First-principles data

Compound; Case; Functional; Remark; Result
Si(100)-2×1 with the dangling bond of every dimer atom saturated by one H; "etch step (*Si)2(*SiH)SiF + HF(g) + H2O(g) → (*Si)2SiF2 + *SiH2 + H2O(g) (HF breaking the Si-Si dimer bond, with H2O as the proton's relay; doped with As; As in place of a subsurface Si, two bonds from the site), supercell cross-section 1.18 nm²"; HSE06-D3(BJ)//r2SCAN+rVV10; "a state is metallic, and so sensitive to the k-mesh; its electronic state is in doubt; its k-points omit Γ, so the gap may be too wide"; calculated electronic gap of the starting thin slab model, counting surface states 0.00 eV
low-cristobalite SiO2(101) surface with 4.9 F per 100 Å²; "etch step (*O)2SiF2 + ClF3(g) → (*O)SiF3 + *OClF2 (ClF3 breaking the Si-O back bond; once the site has reacted with 1 HF), supercell cross-section 1.63 nm²"; HSE06-D3(BJ)//r2SCAN+rVV10; -; "calculated electronic gap of the starting thin slab model, counting surface states 8.18 eV; pre-reaction highest occupied energy level of the slab with respect to vacuum -10.2 eV; vacuum-referenced lowest unoccupied eigenvalue of the slab prior to the step -2.02 eV"